Relaxed structures from a DFT study of a free-standing (111) film of 6 cation layers cut from monoclinic (P21/c) ZrO2; bare, doped with 2 N for O and 1 O vacancy per 49 Å² cell

They can include metastable forms, forms that only their symmetry keeps from distorting, and reference structures, such as a clean host or a free molecule. Many lattices were held, and may come from another functional. Learned potentials proposed many of the starting structures, and made any amorphous part.

A film (2 N, 45 O and 24 Zr atoms), relaxed in r2SCAN+rVV10:
71
Lattice="7.3283 0 0 -3.1496 6.743 0 0 0 30.2" pbc="T T F"
O -1.139 6.115 6.992
O -0.301 1.237 7.329
O 1.791 5.435 7.256
O 3.508 2.076 7.511
Zr 1.677 1.074 7.94
Zr 5.267 0.674 7.996
Zr -0.112 4.877 8.187
Zr 3.223 4.131 8.261
O 1.311 3.246 8.603
O 5.289 4.126 8.645
O 0.167 6.668 9.118
O 3.146 5.985 9.265
O 5.533 1.64 9.786
O 1.144 0.985 9.99
O 3.307 3.424 10.212
O -0.13 4.421 10.397
Zr 5.331 3.43 10.727
Zr 1.39 2.961 10.84
Zr 6.588 0.233 11.017
Zr -0.457 6.525 11.129
O -2.356 5.536 11.46
O 1.536 6.571 11.654
O -0.439 2.225 11.854
O 2.411 1.533 12.122
O 1.866 3.99 12.568
O 4.731 3.276 12.812
O -0.391 5.633 13.088
O 3.508 6.706 13.257
Zr 1.6 5.723 13.628
Zr -2.308 5.244 13.691
Zr 6.279 2.072 13.918
Zr 2.856 2.554 13.85
O 4.377 1.098 14.292
O 0.934 2.179 14.476
O 3.152 4.516 14.71
O -1.348 3.797 14.984
O -1.844 6.297 15.408
O 0.992 5.584 15.679
O 6.345 1.181 15.907
O 2.911 2.259 16.081
Zr 4.429 0.81 16.531
Zr 0.998 1.292 16.451
Zr -0.884 4.848 16.699
Zr 2.563 4.367 16.777
O 0.64 3.405 17.145
O 4.538 4.489 17.328
O 2.553 0.091 17.562
O 2.23 6.087 17.829
O 4.851 1.832 18.265
O 0.408 1.137 18.508
O 2.639 3.478 18.742
O -0.818 4.596 18.951
Zr 4.612 3.583 19.348
Zr 0.722 3.146 19.376
Zr 5.853 0.414 19.518
Zr -1.194 6.701 19.577
O 4.285 5.703 19.961
O 0.728 6.726 20.19
O 6.208 2.389 20.308
O 1.683 1.68 20.673
O 1.153 4.194 21.063
N 4.125 3.467 21.479
N 5.922 0.184 21.705
O -1.199 5.823 22.04
Zr 4.145 5.403 22.069
Zr 0.904 5.991 22.17
Zr 5.665 2.113 22.292
Zr 2.126 2.761 22.378
O 3.732 1.281 22.968
O 0.166 2.459 23.072
O 2.373 4.737 23.208

A film (2 N, 45 O and 24 Zr atoms), relaxed in r2SCAN+rVV10:
71
Lattice="7.3283 0 0 -3.1496 6.743 0 0 0 30.3" pbc="T T F"
O -1.245 6.067 6.987
O -0.406 1.194 7.32
O 1.685 5.388 7.25
O 3.401 2.029 7.503
Zr 1.572 1.026 7.933
Zr 5.163 0.628 7.987
Zr -0.216 4.829 8.183
Zr 3.116 4.083 8.253
O 1.207 3.2 8.598
O 5.186 4.075 8.637
O 0.064 6.621 9.111
O 3.05 5.943 9.25
O 5.422 1.59 9.78
O 1.042 0.94 9.985
O 3.202 3.39 10.207
O -0.235 4.373 10.395
Zr 5.227 3.382 10.719
Zr 1.29 2.914 10.839
Zr 6.483 0.182 11.005
Zr -0.558 6.483 11.124
O -2.455 5.491 11.452
O 1.436 6.512 11.645
O -0.54 2.17 11.843
O 2.328 1.496 12.106
O 1.755 3.94 12.575
O 4.629 3.228 12.803
O -0.498 5.616 13.096
O 3.401 6.649 13.251
Zr 1.498 5.675 13.624
Zr -2.413 5.189 13.676
Zr 6.182 2.008 13.907
Zr 2.756 2.499 13.858
O 4.277 1.051 14.292
O 0.846 2.095 14.455
O 3.053 4.459 14.716
O -1.412 3.748 14.945
O -2.009 6.196 15.428
O 0.92 5.545 15.688
O 6.236 1.183 15.918
O 2.825 2.213 16.113
Zr 0.908 1.22 16.461
Zr 4.354 0.769 16.565
Zr -0.962 4.768 16.657
Zr 2.468 4.337 16.781
O 0.604 3.363 17.114
O 4.457 4.328 17.34
O -0.658 6.722 17.49
O 2.196 6.062 17.848
O 4.63 1.716 18.385
N 0.309 1.081 18.52
O 2.517 3.576 18.879
O -0.899 4.487 18.879
Zr 0.613 3 19.301
Zr 4.514 3.56 19.321
Zr -1.321 6.635 19.453
Zr 5.833 0.332 19.593
N 4.296 5.634 20.194
O 6.092 2.337 20.325
O 0.644 6.442 20.326
O 1.76 1.603 20.667
O 0.604 3.854 21.332
O 4.139 3.341 21.686
O 5.823 0.189 21.891
Zr -1.009 2.965 22.235
Zr 4.053 5.378 22.206
Zr 0.816 5.948 22.253
Zr 2.178 2.488 22.425
O -1.289 4.981 22.758
O 3.2 0.878 23.048
O 2.325 4.62 23.084
O 0.381 2.108 23.313

A film (2 N, 45 O and 24 Zr atoms), relaxed in r2SCAN+rVV10:
71
Lattice="7.3283 0 0 -3.1496 6.743 0 0 0 30.4" pbc="T T F"
O -1.167 6.127 6.983
O 1.764 5.449 7.246
O -0.327 1.254 7.316
O 3.481 2.089 7.499
Zr 1.651 1.087 7.929
Zr 5.242 0.688 7.983
Zr -0.137 4.889 8.178
Zr 3.197 4.145 8.25
O 1.286 3.26 8.593
O 5.265 4.133 8.633
O 0.143 6.68 9.107
O 3.128 6.002 9.248
O 5.501 1.647 9.777
O 1.119 0.998 9.98
O 3.279 3.448 10.203
O -0.158 4.431 10.39
Zr 5.304 3.437 10.715
Zr 1.364 2.972 10.832
Zr 6.562 0.242 11.005
Zr -0.481 6.54 11.119
O -2.378 5.546 11.448
O 1.513 6.571 11.642
O -0.463 2.228 11.843
O 2.405 1.554 12.099
O 1.828 3.996 12.569
O 4.705 3.282 12.798
O -0.42 5.67 13.087
O 3.481 6.704 13.248
Zr 1.576 5.733 13.62
Zr -2.332 5.238 13.667
Zr 2.829 2.555 13.848
Zr 6.259 2.07 13.915
O 4.35 1.108 14.294
O 0.922 2.147 14.452
O 3.128 4.514 14.704
O -1.34 3.81 14.947
O -1.895 6.266 15.413
O 0.985 5.597 15.685
O 6.316 1.209 15.905
O 2.889 2.264 16.107
Zr 0.992 1.256 16.447
Zr 4.417 0.819 16.554
Zr -0.911 4.852 16.679
Zr 2.526 4.385 16.765
O 0.616 3.398 17.084
O 4.514 4.42 17.305
O 2.569 0.041 17.562
O 2.269 6.125 17.823
O 4.807 1.813 18.337
N 0.401 1.119 18.521
O 2.536 3.592 18.788
O -0.825 4.554 18.937
Zr 0.625 3.003 19.206
Zr 4.548 3.604 19.306
Zr 5.948 0.385 19.527
Zr -1.277 6.655 19.615
N 4.261 5.663 20.077
O 0.845 6.528 20.285
O -1.103 2.439 20.473
O 1.737 1.844 20.643
O 3.969 3.312 21.326
O -1.192 6.134 21.915
O 5.969 0.211 22.056
Zr 4.173 5.281 22.124
Zr 0.82 6.188 22.228
Zr 2.159 2.476 22.44
Zr 5.687 2.362 22.497
O 2.006 4.533 22.602
O 3.789 1.313 23.11
O 0.301 2.288 23.093
O 5.171 4.043 23.417

A film (2 N, 45 O and 24 Zr atoms), relaxed in r2SCAN+rVV10:
71
Lattice="7.3283 0 0 -3.1496 6.743 0 0 0 30.3" pbc="T T F"
O -1.25 6.067 6.977
O 1.682 5.39 7.238
O -0.409 1.199 7.309
O 3.398 2.03 7.492
Zr 1.569 1.028 7.923
Zr 5.161 0.629 7.975
Zr 3.114 4.084 8.24
Zr -0.219 4.829 8.171
O 1.206 3.202 8.587
O 5.185 4.071 8.623
O 0.063 6.62 9.098
O 3.054 5.947 9.233
O 5.415 1.587 9.771
O 1.041 0.942 9.974
O 3.199 3.401 10.197
O -0.237 4.373 10.384
Zr 5.226 3.382 10.703
Zr 1.29 2.915 10.828
Zr 6.482 0.181 10.993
Zr -0.557 6.484 11.112
O -2.455 5.492 11.439
O 1.439 6.5 11.631
O -0.541 2.168 11.831
O 2.341 1.502 12.086
O 1.742 3.933 12.573
O 4.628 3.228 12.789
O -0.501 5.633 13.087
O 3.4 6.646 13.242
Zr 1.497 5.672 13.62
Zr -2.412 5.187 13.66
Zr 2.766 2.496 13.845
Zr 6.181 2.009 13.892
O 4.292 1.051 14.281
O 0.855 2.065 14.437
O 3.054 4.45 14.704
O -1.389 3.757 14.914
O -2.025 6.189 15.422
O 0.918 5.545 15.68
O 6.243 1.223 15.921
O 2.82 2.191 16.093
Zr 0.92 1.22 16.417
Zr 4.372 0.76 16.57
Zr -0.97 4.75 16.654
Zr 2.475 4.332 16.778
O 0.602 3.355 17.109
O 4.464 4.288 17.315
O -0.685 6.707 17.488
O 2.261 6.074 17.802
O 4.61 1.694 18.384
O 0.37 1.126 18.463
O 2.509 3.577 18.867
O -0.911 4.444 18.879
Zr 0.623 3.013 19.326
Zr 4.515 3.541 19.343
Zr -1.25 6.59 19.478
Zr 5.668 0.256 19.678
N 4.284 5.647 20.166
O 6.114 2.26 20.286
N 0.656 6.357 20.332
O 1.709 1.58 20.621
O 0.573 3.766 21.335
O 4.128 3.294 21.58
O 5.845 0.19 21.982
Zr -1.029 2.848 22.232
Zr 4.056 5.334 22.185
Zr 0.798 5.905 22.277
Zr 2.16 2.449 22.411
O -1.321 4.874 22.764
O 3.172 0.857 23.049
O 2.353 4.538 23.048
O 0.386 2.062 23.323

A film (2 N, 45 O and 24 Zr atoms), relaxed in r2SCAN+rVV10:
71
Lattice="7.3283 0 0 -3.1496 6.743 0 0 0 30.4" pbc="T T F"
O -1.183 6.111 7.01
O -0.341 1.244 7.341
O 1.75 5.434 7.271
O 3.466 2.073 7.525
Zr 5.23 0.671 8.007
Zr 1.637 1.072 7.955
Zr -0.152 4.872 8.203
Zr 3.182 4.13 8.275
O 1.273 3.246 8.62
O 5.253 4.112 8.656
O 0.13 6.663 9.131
O 3.123 5.991 9.267
O 5.482 1.628 9.805
O 1.108 0.985 10.007
O 3.265 3.446 10.231
O -0.172 4.415 10.416
Zr 5.293 3.42 10.736
Zr 1.354 2.958 10.86
Zr 6.55 0.224 11.031
Zr -0.491 6.527 11.143
O -2.387 5.532 11.472
O 1.506 6.541 11.664
O -0.474 2.209 11.867
O 2.413 1.547 12.114
O 1.797 3.972 12.608
O 4.696 3.269 12.822
O -0.434 5.684 13.118
O 3.469 6.685 13.276
Zr 1.565 5.718 13.649
Zr -2.34 5.221 13.687
Zr 6.25 2.059 13.942
Zr 2.829 2.534 13.872
O 4.357 1.094 14.319
O 0.927 2.09 14.473
O 3.119 4.491 14.724
O -1.313 3.81 14.951
O -1.933 6.239 15.452
O 0.974 5.587 15.718
O 6.312 1.24 15.947
O 2.879 2.23 16.126
Zr 0.994 1.236 16.451
Zr 4.425 0.798 16.604
Zr -0.921 4.838 16.713
Zr 2.53 4.371 16.788
O 0.615 3.368 17.11
O 4.519 4.341 17.301
O 2.528 0.028 17.606
O 2.346 6.122 17.808
O 4.784 1.755 18.401
O 0.401 1.144 18.512
O 2.527 3.598 18.804
O -0.843 4.494 18.936
Zr 0.625 3.027 19.223
Zr 4.551 3.58 19.34
Zr 5.841 0.298 19.641
Zr -1.185 6.625 19.745
N 4.299 5.655 20.093
N 0.869 6.298 20.318
O -1.078 2.367 20.471
O 1.73 1.847 20.6
O 4.001 3.275 21.335
O -1.223 6.253 21.991
O 5.992 0.161 22.114
Zr 4.2 5.256 22.154
Zr 0.847 6.108 22.287
Zr 2.184 2.406 22.449
Zr 5.705 2.318 22.514
O 2.088 4.453 22.689
O 3.833 1.305 23.131
O 0.326 2.239 23.087
O 5.286 4.041 23.39

A film (2 N, 45 O and 24 Zr atoms), relaxed in r2SCAN+rVV10:
71
Lattice="7.3283 0 0 -3.1496 6.743 0 0 0 30.4" pbc="T T F"
O -1.212 6.128 7.003
O -0.36 1.316 7.332
O 1.736 5.458 7.271
O 3.443 2.093 7.527
Zr 1.619 1.095 7.939
Zr 5.222 0.701 7.999
Zr -0.175 4.881 8.189
Zr 3.163 4.157 8.28
O 1.268 3.272 8.62
O 5.24 4.102 8.638
O 0.12 6.665 9.115
O 3.202 6.046 9.195
O 5.407 1.614 9.83
O 1.13 1.038 9.999
O 3.224 3.549 10.282
O -0.174 4.418 10.414
Zr 5.289 3.442 10.741
Zr 1.338 2.969 10.869
Zr 6.581 0.227 10.992
Zr -0.46 6.539 11.136
O -2.334 5.577 11.436
O 1.575 6.364 11.606
O -0.463 2.195 11.814
O 2.389 1.544 12.141
N 4.725 3.307 12.838
O 1.527 3.8 12.84
O -0.391 5.794 13.116
O 6.678 0.011 13.226
Zr 1.613 5.716 13.632
Zr -2.271 5.276 13.684
Zr 6.169 2.124 13.821
Zr 3.015 2.627 13.786
O 4.444 1.065 14.263
O 3.178 4.602 14.688
O -1.095 3.862 14.894
O -1.917 6.301 15.468
O 0.995 5.603 15.692
O 6.427 1.355 15.818
N 2.686 2.213 15.88
Zr 4.435 0.834 16.49
Zr 1.013 1.229 16.62
Zr 2.526 4.309 16.722
Zr -0.879 4.851 16.707
O 0.601 3.4 17.195
O 4.551 4.328 17.242
O 2.597 0.047 17.622
O 2.39 6.158 17.734
O 4.839 1.788 18.268
O 0.435 1.124 18.619
O 2.594 3.58 18.753
O -0.858 4.551 18.968
Zr 4.596 3.55 19.26
Zr 0.707 3.134 19.417
Zr 5.893 0.357 19.525
Zr -1.173 6.644 19.716
O 4.278 5.658 20.002
O 0.86 6.599 20.185
O 6.144 2.33 20.391
O 1.822 1.727 20.617
O 0.968 4.084 21.185
O 3.991 3.413 21.284
O 5.992 0.082 21.804
O -1.135 5.984 21.774
Zr 4.272 5.2 22.215
Zr 0.95 5.949 22.162
Zr 2.049 2.653 22.421
Zr 5.643 2.256 22.451
O 3.812 1.26 22.899
O 0.288 2.072 23.074
O 2.379 4.639 23.155
O 5.319 3.962 23.397

A film (2 N, 45 O and 24 Zr atoms), relaxed in r2SCAN+rVV10:
71
Lattice="7.3283 0 0 -3.1496 6.743 0 0 0 30.4" pbc="T T F"
O -1.194 6.118 7.008
O 1.74 5.438 7.247
O -0.344 1.256 7.33
O 3.461 2.076 7.499
Zr 5.22 0.684 7.979
Zr 1.631 1.081 7.954
Zr 3.166 4.126 8.24
Zr -0.148 4.881 8.192
O 1.277 3.251 8.596
O 5.254 4.098 8.632
O 0.128 6.67 9.122
O 3.143 5.988 9.221
O 5.446 1.609 9.778
O 1.127 1.006 10.015
O 3.258 3.464 10.218
O -0.152 4.422 10.4
Zr 5.293 3.439 10.681
Zr 1.379 2.974 10.893
Zr 6.559 0.203 10.979
Zr -0.481 6.533 11.147
O -2.356 5.527 11.43
O 1.521 6.517 11.661
O -0.508 2.219 11.769
O 2.394 1.524 12.177
O 1.737 3.922 12.675
O 4.657 3.301 12.788
O -0.43 5.698 13.147
O 3.525 6.692 13.196
Zr -2.34 5.251 13.694
Zr 1.584 5.769 13.68
Zr 6.231 2.112 13.757
Zr 2.841 2.525 13.952
N 4.605 1.098 14.517
O 0.766 2.017 14.573
O 3.113 4.533 14.719
O -1.366 3.76 14.973
O -2.009 6.253 15.492
O 0.891 5.487 15.73
N 2.806 2.252 16.144
Zr 1.088 1.309 16.519
Zr 4.232 0.747 16.568
Zr -0.982 4.784 16.698
Zr 2.469 4.336 16.763
O 0.519 3.329 17.186
O 4.472 4.377 17.321
O 2.536 0 17.601
O 2.511 6.266 17.608
O 4.898 1.83 18.217
O 0.437 1.122 18.587
O 2.513 3.694 18.808
O -0.895 4.532 18.974
Zr 4.549 3.554 19.263
Zr 0.655 3.109 19.416
Zr 5.906 0.371 19.496
Zr -1.206 6.638 19.707
O 4.26 5.666 20.008
O 0.86 6.572 20.12
O 6.112 2.307 20.393
O 1.822 1.728 20.598
O 0.896 4.053 21.209
O 3.97 3.417 21.289
O 5.971 0.076 21.79
O -1.151 5.996 21.756
Zr 0.939 5.94 22.124
Zr 4.257 5.201 22.218
Zr 2.017 2.648 22.415
Zr 5.622 2.246 22.453
O 3.796 1.252 22.883
O 0.269 2.037 23.075
O 2.36 4.636 23.14
O 5.311 3.963 23.392

A film (2 N, 45 O and 24 Zr atoms), relaxed in r2SCAN+rVV10:
71
Lattice="7.3283 0 0 -3.1496 6.743 0 0 0 30.4" pbc="T T F"
O -1.216 6.063 6.984
O 1.725 5.39 7.234
O -0.358 1.208 7.32
O 3.453 2.032 7.486
Zr 1.622 1.031 7.929
Zr 5.207 0.636 7.973
Zr -0.157 4.841 8.169
Zr 3.174 4.084 8.254
O 1.274 3.207 8.603
O 5.249 4.069 8.651
O 0.098 6.635 9.094
O 3.085 5.936 9.23
O 5.448 1.6 9.764
O 1.093 0.952 9.984
O 3.278 3.378 10.213
O -0.167 4.397 10.373
Zr 5.304 3.411 10.711
Zr 1.352 2.931 10.835
Zr 6.51 0.208 10.98
Zr -0.527 6.483 11.112
O -2.422 5.473 11.4
O 1.432 6.51 11.604
O -0.494 2.228 11.779
O 2.369 1.497 12.134
O 1.871 3.962 12.547
O 4.83 3.3 13.043
O -0.489 5.551 13.113
N 3.411 6.719 13.184
Zr -2.481 5.35 13.634
Zr 1.517 5.694 13.608
Zr 6.28 1.858 13.846
Zr 2.824 2.536 13.86
O 4.295 1.047 14.304
O 0.876 2.228 14.477
O 3.118 4.51 14.701
O -1.949 6.185 15.425
O 0.955 5.563 15.69
O 6.269 1.494 15.925
O 2.854 2.274 16.068
Zr 0.985 1.314 16.505
Zr 4.378 0.823 16.568
Zr 2.566 4.393 16.784
Zr -0.82 5.012 16.866
O 0.66 3.442 17.175
O 4.61 4.289 17.208
N 2.532 0.118 17.603
O 2.43 6.186 17.723
O 4.792 1.787 18.345
O 0.364 1.208 18.559
O 2.617 3.651 18.773
O -0.836 4.566 18.991
Zr 4.618 3.569 19.276
Zr 0.728 3.147 19.411
Zr 5.91 0.41 19.569
Zr -1.175 6.709 19.679
O 4.297 5.703 19.985
O 0.869 6.602 20.182
O 6.159 2.367 20.418
O 1.822 1.761 20.604
O 0.964 4.095 21.192
O 4.001 3.452 21.286
O 6 0.112 21.801
O -1.133 6.011 21.797
Zr 4.285 5.239 22.217
Zr 0.938 5.968 22.15
Zr 2.049 2.69 22.428
Zr 5.644 2.291 22.475
O 3.816 1.294 22.895
O 0.295 2.098 23.087
O 2.378 4.666 23.154
O 5.307 3.991 23.416
